DFT results

- amorphous GaZnO_x (Ga/Zn = 2/1), Ga atom (bonded to 4 O; 3.89 Å from the defect) at an O vacancy holding two H (charge 0; as two H on metals; the missing O was bonded to 2 Ga and 1 Zn; nearest metals Ga at 1.7 Å, Zn at 1.8 Å, Ga at 2.1 Å, Ga at 3.0 Å and Ga at 3.3 Å): HSE06 on r2SCAN geometries (remark: such values missed their lab check; a learned potential made the glass) quadrupole coupling C_Q of ⁷¹Ga 9.7 MHz
- amorphous Ga-Zn oxide (Ga:Zn = 1:1), Ga atom (bonded to 4 O at 1.80 to 1.89 Å), defect-free, quenched sample 6: HSE06 on r2SCAN geometries (remark: such values missed their lab check; a learned potential made the glass) quadrupole coupling C_Q of ⁷¹Ga 9.5 MHz
- amorphous InGaO_x (In/Ga = 1/2), Ga atom (bonded to 4 O; 3.42 Å from the defect) at an O vacancy (charge +2; the missing O was bonded to 2 In and 1 Ga; nearest metals Ga at 2.0 Å, In at 2.1 Å, In at 2.5 Å, In at 3.0 Å and In at 3.2 Å): LAK on r2SCAN geometries (remark: such values missed their lab check; a learned potential made the glass; the sign means little, as η is near 1) quadrupole coupling C_Q of ⁷¹Ga 14.8 MHz
- amorphous phase of In-Ga-Zn-O with 3:2:1 cation stoichiometry, Ga atom (bonded to 4 O at 1.81 to 1.91 Å), defect-free, quenched sample 8: r²SCAN (remark: such values missed their lab check; a learned potential made the glass) quadrupole coupling C_Q of ⁷¹Ga 21.5 MHz, field-gradient asymmetry η 0.88
- amorphous InGaO_x (In/Ga = 1/5), Ga atom (neighbours O at 1.80, 1.84, 1.90 and 2.11 Å; nearest metal Ga at 2.96 Å; 1.79 Å from the defect) at an O vacancy (charge +2; the missing O was bonded to 3 Ga; nearest metals Ga at 1.8 Å, Ga at 1.9 Å, Ga at 3.3 Å, Ga at 3.5 Å and Ga at 3.6 Å): LAK on r2SCAN geometries (remark: such values missed their lab check; a learned potential made the glass; includes a lasting rearrangement of the glass) quadrupole coupling C_Q of ⁷¹Ga 47.4 MHz, field-gradient asymmetry η 0.69
- amorphous GaZnO_x (Ga/Zn = 5/1), Ga atom (bonded to 4 O at 1.79 to 1.87 Å), defect-free, quenched sample 7: HSE06 on r2SCAN geometries (remark: such values missed their lab check; a learned potential made the glass) quadrupole coupling C_Q of ⁷¹Ga -17.4 MHz
- amorphous InGaO_x (In/Ga = 2/1), Ga atom (bonded to 6 O; 3.74 Å from the defect) at an O vacancy holding two H (charge +2; as one H on metal and a hydroxyl; the missing O was bonded to 2 In and 2 Ga; nearest metals Ga at 1.9 Å, In at 2.2 Å, In at 2.3 Å, Ga at 3.3 Å and Ga at 3.5 Å): HSE06 on r2SCAN geometries (remark: such values missed their lab check; a learned potential made the glass) quadrupole coupling C_Q of ⁷¹Ga -20.8 MHz
- amorphous In-Ga-Zn oxide (In:Ga:Zn = 1:3:2), Ga atom (neighbours O at 1.82, 1.84, 1.87 and 1.89 Å; nearest metal Zn at 2.81 Å; 2.32 Å from the defect) at interstitial H (charge +1; as a hydroxyl; nearest metals Ga at 2.3 Å, Zn at 2.4 Å, Zn at 2.4 Å, Ga at 2.7 Å and Zn at 2.7 Å): r²SCAN (remark: such values missed their lab check; a learned potential made the glass) quadrupole coupling C_Q of ⁷¹Ga -14.5 MHz, field-gradient asymmetry η 0.79